First-principles data

BeMg2SeTe2 (space group Imm2), (010) biaxial strain, ε∥ = +2.4%, ε⊥ = 0 by PBEsol → strong-absorption onset (α = 10 μm⁻¹) 3.286 eV, reflectance at 589 nm 23.54 %, optical constant n at 589 nm 2.882, k (589 nm) 0.090, optical constant n at 193 nm 1.462, k (193 nm) 2.354
K3Ag3SbAs (space group R3m), at 6 GPa by SOGGA11 → strong-absorption onset (α = 10 μm⁻¹) 1.648 eV, reflectance at 589 nm 46.06 %, optical constant n at 589 nm 4.441, k (589 nm) 1.824, optical constant n at 193 nm 1.151, k (193 nm) 1.117
ScSn2TaO6 (space group Fm-3m) by HSE06 → strong-absorption onset (α = 10 μm⁻¹) 3.320 eV, reflectance at 589 nm 21.05 %, optical constant n at 589 nm 2.696, k (589 nm) 0.000, optical constant n at 193 nm 2.397, k (193 nm) 2.215
tricalcium diarsenide (space group P63/mmc) by HSE06 → strong-absorption onset (α = 10 μm⁻¹) 2.863 eV, reflectance at 589 nm 21.79 %, optical constant n at 589 nm 2.751, k (589 nm) 0.001, optical constant n at 193 nm 1.435, k (193 nm) 1.677
ordered Ga0.75Al0.25Se0.75S0.25 (space group P3m1) by TPSSh → strong-absorption onset (α = 10 μm⁻¹) 3.487 eV, reflectance at 589 nm 22.41 %, optical constant n at 589 nm 2.798, k (589 nm) 0.008, optical constant n at 193 nm 2.251, k (193 nm) 2.399
ordered Mg0.5Zn0.5In2O4 (space group Amm2) by HSE06 → strong-absorption onset (α = 10 μm⁻¹) 3.962 eV, reflectance at 589 nm 11.86 %, optical constant n at 589 nm 2.051, k (589 nm) 0.000, optical constant n at 193 nm 2.194, k (193 nm) 0.503
Ga5H9 (space group I4mm), at 1 GPa by HSEsol → strong-absorption onset (α = 10 μm⁻¹) 3.584 eV, reflectance at 589 nm 15.35 %, optical constant n at 589 nm 2.288, k (589 nm) 0.000, optical constant n at 193 nm 1.927, k (193 nm) 1.485
SnTiF6 (space group Fm-3m) by MGGAC → strong-absorption onset (α = 10 μm⁻¹) 4.275 eV, reflectance at 589 nm 6.926 %, optical constant n at 589 nm 1.714, k (589 nm) 0.000, optical constant n at 193 nm 2.198, k (193 nm) 1.695
Cs2TlPO4 (space group Imm2) by MGGAC → strong-absorption onset (α = 10 μm⁻¹) 4.401 eV, reflectance at 589 nm 7.999 %, optical constant n at 589 nm 1.789, k (589 nm) 0.000, optical constant n at 193 nm 1.679, k (193 nm) 1.059
In3Al3P2As4 (space group P3m1) by r²SCANh → strong-absorption onset (α = 10 μm⁻¹) 2.838 eV, reflectance at 589 nm 28.62 %, optical constant n at 589 nm 3.295, k (589 nm) 0.137, optical constant n at 193 nm 1.819, k (193 nm) 2.886
ordered Si0.5Ge0.5 (space group P-4m2), +1.5% (100) biaxial strain by r²SCAN-L → strong-absorption onset (α = 10 μm⁻¹) 1.946 eV, reflectance at 589 nm 45.83 %, optical constant n at 589 nm 5.032, k (589 nm) 0.879, optical constant n at 193 nm 0.803, k (193 nm) 2.616
HfSn3O8 (space group P422) by r2SCAN → strong-absorption onset (α = 10 μm⁻¹) 3.825 eV, reflectance at 589 nm 14.82 %, optical constant n at 589 nm 2.252, k (589 nm) 0.001, optical constant n at 193 nm 2.201, k (193 nm) 0.844
FrKLuAgCl6 (space group F-43m) by HSE06 → strong-absorption onset (α = 10 μm⁻¹) 6.109 eV, reflectance at 589 nm 7.004 %, optical constant n at 589 nm 1.720, k (589 nm) 0.000, optical constant n at 193 nm 2.166, k (193 nm) 0.289
perovskite yttrium orthoscandate, under uniaxial strain of -3% in the [001] direction by r2SCAN → strong-absorption onset (α = 10 μm⁻¹) 5.442 eV, reflectance at 589 nm 12.93 %, optical constant n at 589 nm 2.123, k (589 nm) 0.000, optical constant n at 193 nm 2.855, k (193 nm) 1.000
ordered Mg0.25Cd0.5Hg0.25S (space group I-42m) by PBEsol → strong-absorption onset (α = 10 μm⁻¹) 2.609 eV, reflectance at 589 nm 22.36 %, optical constant n at 589 nm 2.760, k (589 nm) 0.284, optical constant n at 193 nm 2.112, k (193 nm) 1.517
BaAl2TiO6 (space group R-3), constrained to the BaAl2HfO6 lattice by r2SCAN → strong-absorption onset (α = 10 μm⁻¹) 3.769 eV, reflectance at 589 nm 10.68 %, optical constant n at 589 nm 1.971, k (589 nm) 0.000, optical constant n at 193 nm 2.222, k (193 nm) 0.790